First-principles data

## PdCo(001) surface (C2/m), 13.1 Å film
MEAM (force field) results
surface energy: 2.03 J/m2

## zincblende GaP(110) surface, 11.5 Å film
PBE+D4 results
remark: doubtful: it includes the strain energy of another functional's geometry
surface energy: 1.10 J/m2
lab value: surface energy = 1.9 J/m² (zinc-blende, (110) face)

## Ni2SiGe(010) surface (Pmc2_1), 5.7 Å film
PBE results
surface energy: 1.84 J/m2

## SnSiO4 (Cmmm), (010) surface, 16.1 Å film
LAK results
remark: doubtful: it includes the strain energy of another functional's geometry
surface energy: 1.48 J/m2

## Nb2TiN3(010) surface (Cmcm), 22.9 Å film
vdW-DF-C09 results
remark: doubtful: it includes the strain energy of another functional's geometry
surface energy: 2.79 J/m2

## Cr2Nb2CN(010) surface (P2_1/m), 9.1 Å film
PET-OMat-S (machine-learned potential) results
surface energy: 2.66 J/m2

## beta-Ge3N4(0001) surface (P6_3/m), 7.8 Å film
PBEsol results
remark: doubtful: it includes the strain energy of another functional's geometry
surface energy: 2.15 J/m2

## NiFeB2(010) surface (Pmn2_1), 15.6 Å film
PET-OMat-S (machine-learned potential) results
surface energy: 2.10 J/m2